Simulation summary

Q: What does r²SCAN give for InAs (space group F-43m) (in biaxial tension in (110), equal strains in the plane, free along its normal)?
A: The initial slope of the equibiaxial stress–strain curve is 113 GPa.